a-InGaZnO (In:Ga:Zn = 1:3:6), O atom (bonded to 3 Ga at 1.86 to 1.89 Å), defect-free, quenched sample 7
functional: HSE06 on r2SCAN geometries
remark: such values missed their lab check; a learned potential made the glass
C_Q(¹⁷O): 5.77 MHz

amorphous Ga-Zn oxide (Ga:Zn = 2:1), O atom (bonded to 2 Ga and 2 Zn; 3.46 Å from the defect) at an O vacancy (charge +2; the missing O was bonded to 2 Ga and 1 Zn; nearest metals Zn at 1.7 Å, Ga at 2.2 Å, Ga at 2.6 Å, Ga at 3.1 Å and Zn at 3.1 Å)
functional: HSE06 on r2SCAN geometries
remark: such values missed their lab check; a learned potential made the glass; includes a lasting rearrangement of the glass
C_Q(¹⁷O): 2.14 MHz

amorphous InZnO_x (In/Zn = 1/2), O atom (bonded to 4 Zn at 1.93 to 2.00 Å), defect-free, quenched sample 6
functional: HSE06 on r2SCAN geometries
remark: such values missed their lab check; a learned potential made the glass
C_Q(¹⁷O): 2.57 MHz

a-InGaZnO (In:Ga:Zn = 5:1:3), O atom (bonded to 2 In and 2 Zn; 3.40 Å from the defect) at interstitial H (charge -1; as a hydroxyl; nearest metals Zn at 2.3 Å, Zn at 2.4 Å, In at 2.5 Å, Zn at 2.7 Å and Ga at 2.8 Å)
functional: r2SCAN
remark: such values missed their lab check; a learned potential made the glass; the structure isn't a minimum in HSE06; it may ionize in a larger cell; metals trap two of the electrons, and in HSE06 such forms are almost never as stable as charge +1; includes a lasting rearrangement of the glass
C_Q(¹⁷O): 2.56 MHz
quadrupole asymmetry parameter η: 0.60